Simulation summary

rhombohedral NdNa3Br6 [R-3], (0001)-oriented surface / r2SCAN+rVV10 / specific surface energy 0.2 J m⁻²
Ag3SbTe3 [R3c], (02-21) surface / r2SCAN+rVV10 (remark: perhaps lowered by a distortion) / specific surface energy 0.3 J m⁻²